First-principles data

Crystal & Space group & System & Method & QTAIM charge of Ti in the ground-state configuration [e] & μ(Ti) in the lowest-energy state [Bohr magnetons] & Defect-induced volume change upon relaxation, lowest-energy state [Å^3] & Closest Ti-Si contact in the lowest-energy structure [Å] & Closest Ti-Ta contact in the lowest-energy structure [Å] \\
\hline
TaSi2 & P6222 & Ti migration by the interstitial mechanism & r²SCAN & 0.91 & 0.0 & 20.8 & 2.29 & 2.55 \\